gaseous WH2Cl⁺, triplet, cation of: chlorodihydridotungsten
functional: ωB97M-V//ωB97X-D3(BJ)
electronic energy difference E(quintet) − E(triplet): 0.31 eV

AlHCl adsorbed on Al-terminated θ-CuAl2(001)
functional: rev-vdW-DF2
net charge of the adsorbed species by Bader analysis: -0.07 e
work-function difference between the surface with and without the adsorbate, one adsorbate per 1.46 nm²: 0.61 eV
highest-frequency harmonic mode of the adsorbate: 1409 1/cm

gaseous AlF(NH2)2⁺, doublet, cation of: diamidofluoroaluminium
functional: ωB97X-D3(BJ)
lowest Hirshfeld spin population of any NH2 ligand: 0.07
maximum Hirshfeld spin population (α − β) of one NH₂ fragment: 0.90

the gas-phase ion-pair formation e⁻ + NbI → Nb⁺ + I⁻ + e⁻
functional: CCSD(T)//ωB97X-D3(BJ)
remark: not checked against measurements; an atom's spin-orbit lowering may be too small
thermochemical reaction threshold ΔE(0 K): 6.98 eV

gaseous boron trifluoride (BF3), F atom (bonded to B; one of 3 alike), isolated molecule
functional: PBEsol ΔSCF on r2SCAN+rVV10 geometries
F 1s core-electron binding energy (CEBE) relative to vacuum after calibration to a single measured line: 694.79 eV
E_B(F 1s) − E_B(F 1s, F bonded to H in HF gas): 0.48 eV

hydroxylated α-Al2O3(0001) (15.3 bridging OH per nm²) with adsorbed AlI3, adsorbed as the whole molecule, 0.73 per square nanometre
functional: HSE06-D3//r2SCAN+rVV10
remark: not checked against measurements; counts from the monomer, though the vapour can be largely dimers
adsorption energy E_ads (negative = exothermic): -3.44 eV

Ge(100)-(2×1) with H-Ge-Ge-H dimers versus OH-terminated amorphous SiO2 (4.1 groups/nm²), initial uptake of BCl3 with no inhibitor, precursor partial pressure 10 Pa
functional: transition-state theory on HSE06-D3(BJ)//r2SCAN+rVV10 (no better than guessing on published processes)
remark: r2SCAN+rVV10 missed its lab check on sticking probabilities; first steps on ideal surfaces, not a film's selectivity; one patch of a glass that a learned potential made; the limits are for a further step that takes 1 s or no time; the slab has a lower form; this approach missed its lab check on selectivity
log10 relative uptake rate (H-terminated Ge vs. SiO2, 400 °C, lower limit): -10.7
log10 relative uptake rate (H-terminated Ge vs. SiO2, 500 °C, lower limit): -9.3
log10 relative uptake rate (H-terminated Ge vs. SiO2, 600 °C, lower limit): -8.2
upper limit of the log10 uptake rate ratio, H-terminated Ge vs. SiO2, at 400 °C: -4.0
upper limit of the log10 uptake rate ratio, H-terminated Ge vs. SiO2, at 500 °C: -3.4
upper limit of the log10 uptake rate ratio, H-terminated Ge vs. SiO2, at 600 °C: -3.0

SiH2(NHtBu)2 adsorbed on fluorinated β-Ga2O3(010), with 2.9 terminal F and 8.7 bridging F per nm², coverage 0.49 per nm², reacted: split into SiC8H21N2F (with F from the surface, on Ga) and H (on Ga), 1 Si-H bond opened
functional: rev-vdW-DF2//r2SCAN+rVV10
remark: not checked against measurements; the surface is metastable, as it has a lower form; other products may be lower
ΔE_ads, reactive, from the gas phase (exothermic < 0): -2.89 eV

gaseous InCl(AsH3), name: (arsine)chloroindium
functional: ωB97M-V without VV10//ωB97X-D3(BJ)
dipole moment: 3.25 D

amorphous InGaZnO4 with a low mass density of 5.53 g cm⁻³, O atom (bonded to 1 In, 1 Ga and 1 Zn; to 2 In, 1 Ga and 1 Zn without the defect; 2.95 Å from the defect) at an O vacancy (charge 0; the missing O was bonded to 1 In and 2 Ga; nearest metals Ga at 1.6 Å, In at 1.7 Å, Ga at 2.5 Å, Zn at 3.0 Å and Ga at 3.5 Å)
functional: HSE06 on r2SCAN geometries
remark: such values missed their lab check; a learned potential made the glass
oxygen-17 quadrupolar coupling C_Q: 3.88 MHz

CH2C(CH)NC(CH3)NC(CH2)CH2 adsorbed on Ni-terminated δ-Ni2Si(100) (axes b < a < c)
functional: r2SCAN+rVV10//rev-vdW-DF2
remark: the same calculation in rev-vdW-DF2 missed its lab check
energy of formation from CH4(g), NH3(g) and H2(g): 9.14 eV

titanium nitride [Fm-3m], diffusion of interstitial palladium
functional: PBEsol on r2SCAN geometries
remark: not checked against measurements
3D migration barrier: 0.53 eV
solution energy at the highest saddle point, relative to bulk Pd: 10.79 eV

otherwise uncovered (001) face of silicon in its 2×1 reconstruction, band of the bend of GeH bonded to three Si (2 modes per cell) at the reacting site before the step Cl* + H* → HCl(g) (at neighbouring atoms of two dimers in one row (Ge-Cl and Ge-H)), A_cell = 2.4 nm²
functional: r2SCAN+rVV10
lower end of the band's harmonic frequency range: 542 1/cm
max. harmonic freq. in the band: 557 1/cm

an O vacancy with added 2 H near the interface of SiO2 on the polar faces of 4H-SiC, 0.9 Å into the amorphous SiO2 from interface 1, the Si face, (0001), of 4H-SiC against SiO2
functional: HSE
remark: one site in one model; the passivant doesn't stay bonded at the defect
integrated spin density in charge state +4: 0.00 μ_B

nickel [Fm-3m], N_i center, ferromagnetic state, energetically preferred site, 6-fold Ni-coordinated N, NH3 as N source and H2 as by-product
functional: r2SCAN on rescaled RPBE geometries
remark: the same calculation in RPBE missed its lab check on heats of solution; this functional tends to overestimate metals' moments
solution energy E_sol excluding zero-point energy: 2.13 eV
E_sol incl. RPBE ZPE: 1.71 eV

zinc-blende CdS [F-43m], Ti on Cd's site
functional: r2SCAN with HSE06 band edges
remark: this method missed its lab check
highest stable charge q: 2 e
lowest stable defect charge state: 0.00 e

Pca2₁ Hf0.5Zr0.5O2, (011) film, -2% epitaxial strain, one Hf16Zr16O64 SQS supercell
functional: r²SCAN
remark: not checked against measurements
unit-cell dimension a: 5.161 Å
lattice parameter b: 5.056 Å
unit-cell parameter c: 5.068 Å

anatase TiO2 co-doped with 1 Sc and 1 P on Ti sites per 8 formula units, lowest-energy configuration found, relaxed at zero stress, space group Cm, ideal anatase axes a ≤ b, single domain, clamped, 0 K
functional: GGA-PBEsol
remark: the same calculation in r2SCAN+rVV10 missed its lab check; the cell is polar, so this may be a frozen ferroelectric's response
directionally averaged static relative permittivity ε_r: 31.3
static ε_r (E ∥ a): 39.5
static dielectric tensor component ε_bb: 34.1
ε_c(0): 20.2

non-crystalline Si3N4 with 4.3 surface NH2 and 4.3 surface NH per square nanometer, reaction ethanedithiol → C2H5S2* + H* (by S-H scission, opening one of the surface's Si-N bonds; ethanedithiol = 1,2-ethanedithiol), 1.16 nm² surface unit cell, gas-phase pressure of 10 Pa
functional: transition-state theory on HSE06-D3(BJ)//r2SCAN+rVV10
remark: r2SCAN+rVV10 missed its lab check on sticking probabilities; a lower path may exist; its edge-sharing tetrahedra may be unusually reactive; one patch of a glass that a learned potential made; the product can fall back, so it assumes a further step that takes 1 s; the slab has a lower form; with estimated vibrations
log10 of the net rate per site in s⁻¹ at 150 °C, ignoring competing reactions: -5.7
log10 of the net rate per site in s⁻¹ at 250 °C, ignoring competing reactions: -7.4
log10 of the net rate per site in s⁻¹ at 350 °C, ignoring competing reactions: -8.5
log10 of the net rate per site in s⁻¹ at 450 °C, ignoring competing reactions: -9.3

isolated neutral Al–Re diatomic system, lowest state found, head-on (180° c.m. scattering), c.m. energies
functional: scalar-relativistic ωB97M-V
remark: not checked against measurements; lacks spin-orbit coupling, which matters here
minimum interatomic separation R_min in a collision at 1 eV: 1.912 Å
minimum interatomic separation R_min in a collision at 3 eV: 1.778 Å
minimum interatomic separation R_min in a collision at 10 eV: 1.558 Å
minimum interatomic separation R_min in a collision at 30 eV: 1.310 Å
minimum interatomic separation R_min in a collision at 100 eV: 1.030 Å

layered hexagonal (held flat) GaN with Mg on 25% of the cation sites and Ta on 12.5% of the cation sites, stress-free, one quasi-random Ga30Mg12Ta6N48 cell
functional: GGA-PBEsol
remark: not checked against measurements
unit-cell dimension a: 3.430 Å
unit-cell parameter c: 4.500 Å

H⁻ formation from gaseous WO2H2 by electron-induced ion-pair dissociation, leaving WO2H⁺
functional: B2GP-PLYP-D3(BJ)//ωB97X-D3(BJ)
remark: not checked against measurements
thermochemical reaction threshold ΔE(0 K): 11.68 eV

baddeleyite-type hafnia, W_Hf center, in the q = +2 charge state
functional: r²SCAN
off-center displacement of W: 0.03 Å

tetragonal (P42/nmc) HfO2 with La on 3.12% of the cation sites, Gd on 3.12% of the cation sites and compensating vacancies on 1.56% of the O sites, stress-free, one quasi-random Hf30LaGdO63 cell
functional: DFT-LDA
remark: the same calculation in r2SCAN+rVV10 missed its lab check; the tetragonal cell is distorted, and is tetragonal only on average
mean static relative permittivity at constant strain: 28.1
lowest principal low-frequency permittivity at constant strain, electronic plus ionic: 22.0
intermediate principal component of the static permittivity tensor (clamped): 29.9
highest principal static relative permittivity at constant strain: 32.4